Calculated properties

crystal & space group & system & method & remark & formation energy E_f [eV] \\
\hline
SnHfMg2O6 & R3 & neutral point defect Sn_Hf, 40-atom cell, from the pure elements & rev-vdW-DF2 & doubtful: it includes the strain energy of another functional's geometry & 5.51 \\